Simulation summary

According to SevenNet-0 (machine-learned potential), the (001) facet of BaTiO3 (No. 12) (12.1 Å film) has a surface formation energy of 0.6 J/m².
According to DFT-PBEsol, the (010) surface of FeSb2 (Pnnm) (6.4 Å film) has a surface formation energy of 1.2 J/m².
At the DFT-HSE06 level, the (110) surface of Sc2RuCo (P4/mmm) (11.1 Å film) (remark: doubtful: it includes the strain energy of another functional's geometry) shows a surface formation energy of 2.2 J/m².
According to DFT (LDA), the (11-20) facet of NiAuSnSb (No. 156) (4.1 Å film) (remark: doubtful: it includes the strain energy of another functional's geometry) has a surface formation energy of 1.0 J/m².
According to DFT-HSE06, the (100) facet of WTi3C4 (No. 139) (8.6 Å film) (remark: doubtful: it includes the strain energy of another functional's geometry) has a surface formation energy of 1.6 J/m².
According to DFT-PBEsol, the (001) facet of Mn3Si (No. 59) (4.2 Å film) (remark: doubtful: the cells may differ in a second way, such as a distortion that only some of them made, so their differences needn't come from the stated change) has a surface formation energy of 2.3 J/m².
At the DFT-HSE06 level, the (110) facet of Ru4Ni (No. 71) (8.6 Å film) (remark: doubtful: it includes the strain energy of another functional's geometry) shows a surface formation energy of 2.7 J/m².
At the vdW-DF-cx level, the (110) facet of MgPtAs (No. 216) (10.7 Å film) (remark: doubtful: it includes the strain energy of another functional's geometry) shows a surface formation energy of 1.1 J/m².
At the DFT-r2SCAN level, the (11-20) facet of MnHgSe2 (No. 166) (6.7 Å film) shows a surface formation energy of 0.5 J/m².
According to DFT-r2SCAN, the (010) facet of SrPt2InSb (No. 11) (9.0 Å film) (remark: doubtful: the cells may differ in a second way, such as a distortion that only some of them made, so their differences needn't come from the stated change) has a surface formation energy of 0.8 J/m².
According to DFT-HSE06, the (11-20) facet of KScS2 (No. 166) (3.8 Å film) has a surface formation energy of 0.4 J/m².
At the PET-OMat-S (machine-learned potential) level, the (110) facet of Fe5Pt4Pd (No. 10) (6.9 Å film) shows a surface formation energy of 2.2 J/m².